Calculated properties

With r2SCAN+SOC, we obtain for neutral V_W (next to 3 Mo, 4 Ta and 7 W) in Ta2W4Mo (R-3m, rhombohedral) (28-atom cell) an electronic density of states near the Fermi level (within about 0.4 eV) of 0.510 states/eV per atom.
With r2SCAN meta-GGA, we obtain for neutral Cd_Te (next to 2 Cd and 4 Mg) in ordered Mg0.5Cd0.5Te (C2/m, monoclinic) (48-atom cell) an electronic density of states near the Fermi level (within about 0.4 eV) of 0.102 states/eV per atom.
Calculations on Hf substituting for Zr (14-fold site) in Zr3Pt5 (P4/mmm) (1 in 12) with SOGGA yield an electronic density of states near the Fermi level (within about 0.4 eV) of 0.466 states/eV per atom.
Calculations on neutral Cu_Ti (14-fold site) in ordered TiNiCuIn0.5Al0.5 (P-4m2, tetragonal) (32-atom cell) with r2SCAN meta-GGA yield an electronic density of states near the Fermi level (within about 0.4 eV) of 0.487 states/eV per atom.